First-principles data

tetragonal MgHfCoRh in P4mm, No. 99; r2SCAN meta-GGA; largest sphere-integrated spin magnetisation: 1.08 μ_B
hexagonal YIrZn in P-62m, No. 189; r2SCAN meta-GGA; partial DOS of Y 4d states at EF per eV and Y atom: 0.52; partial DOS of Ir 5d states at EF per eV and Ir atom: 0.32; partial DOS of Zn 3d states at EF per eV and Zn atom: 0.010
hexagonal SrCa4Al5Sn in P-6m2, No. 187; r2SCAN meta-GGA; wavelength at the reflectance minimum: 670 nm; R_min at the reflectivity dip: 51 %
TaVCo2 in P4/mmm; r2SCAN meta-GGA; bulk modulus K: 208 GPa
monoclinic NiPt3Ge4 in Pm, No. 6; r2SCAN meta-GGA; partial DOS of Ni 3d states at EF per eV and Ni atom: 0.50; partial DOS of Pt 5d states at EF per eV and Pt atom: 0.20; partial DOS of Ge 4s states at EF per eV and Ge atom: 0.079; partial DOS of Ge 4p states at EF per eV and Ge atom: 0.19
hexagonal Hf2Al3C4 in P6_3/mmc, No. 194; r2SCAN meta-GGA; wavelength at the reflectance minimum: 520 nm; R_min at the reflectivity dip: 32 %
monoclinic C7H9N3O in P2_1/c, No. 14; r²SCAN+rVV10 shifted to the HSE06 gap; refractive index at 589 nm at 24° to the c axis: 1.71; real part of the refractive index at 589 nm with the electric field 39° off the a axis: 1.92; index of refraction along b at a wavelength of 589 nm: 2.11
triclinic Rb2GeSe3 in P-1, No. 2; r²SCAN+rVV10; average Bader charge of Rb: 0.82 e; average Bader charge of Ge: 1.04 e; average Bader charge of Se: -0.89 e
monoclinic V8Mn2Fe in C2/m, No. 12; r2SCAN meta-GGA; ρ × λ (worst axis): 12.7 ×10⁻¹⁶ Ω m²; charge-current spin polarization Pj: 36 %
orthorhombic Nb5Te in Cmmm, No. 65; r2SCAN meta-GGA; ratio of absorption cross-section to particle volume for a small sphere suspended in water at wavelengths of 400 to 700 nm: 11 μm²/μm³; ratio of absorption cross-section to particle volume for a small sphere suspended in water at wavelengths of 700 to 1350 nm: 3.4 μm²/μm³
trigonal BaCd2Sb2 in P-3m1, No. 164; r²SCAN+rVV10; average Bader charge of Ba: 1.31 e; average Bader charge of Cd: 0.34 e; average Bader charge of Sb: -1.00 e
Ba2UO5 in C2/c; r²SCAN shifted to the HSE06 gap + spin-orbit coupling; photon energy hν at the 1 per micron onset of direct absorption: 4.16 eV; theoretical absorption threshold measured from the band-gap energy: 0.38 eV; photon energy hν at the 10 per micron onset of direct absorption: 5.06 eV; direct absorption coefficient at 589 nm: 0.00 per μm; η_max of an ideal 0.5 μm thick solar cell (direct transitions only): 0.1 %
monoclinic MgMn3TiO8 in Cm, No. 8; r²SCAN+U; average Bader charge of Mg: 1.76 e; average Bader charge of Mn: 1.87 e; average Bader charge of Ti: 2.36 e; average Bader charge of O: -1.22 e
tetragonal ordered LaIr2Sb1.5As0.5 in P-4m2, No. 115; r2SCAN meta-GGA; free-carrier plasma energy without interband screening: 3.06 eV; minimum Drude plasma frequency over polarization directions: 2.10 eV; energy of the lowest-lying plasmon: 16.57 eV; fraction of incident sunlight absorbed by an opaque specimen: 51 %; VLT (10 nm film): 30 %; spectral width of the hyperbolic regime: 0.00 eV
monoclinic Ca2HfMoO6 in P2_1/c, No. 14; r²SCAN+U shifted to the HSE06 gap; refractive index extrapolated to infinite wavelength: 2.17; high-frequency dielectric constant: 4.71; n(589 nm): 2.25; Δn (long-wavelength limit): 0.063; Δn at 589 nm: 0.030; photon energy hν at the 1 per micron onset of direct absorption: 1.91 eV
rhombohedral V3O3(PO4) in R3m, No. 160; r²SCAN+U shifted to the HSE06 gap; index of refraction at 589 nm for light polarized perpendicular to the c-axis: 2.11; refractive index at 589 nm for light polarized along c: 2.04